When Na$_3$TlCe$_2$Se$_6$ (C2/m) is calculated with r²SCAN+rVV10, the average volume of sodium atoms by Bader partitioning is 9.7 Å3, the average volume of thallium atoms by Bader partitioning is 23.5 Å3, the average volume of cerium atoms by Bader partitioning is 20.5 Å3 and the average volume of selenium atoms by Bader partitioning is 37.5 Å3.
We ran r2SCAN meta-GGA on Cs$_2$KCu$_2$Br$_6$ (C2/m) and found that its mean local plus induced spin moment per Cu atom is 0.50 μ_B.